| formula | symmetry | system | theory | surface energy [J/m2] |
|---|---|---|---|---|
| Ba$_{3}$Sc$_{2}$O$_{6}$ | I4/mmm | (001) slab | r²SCAN | 0.56 |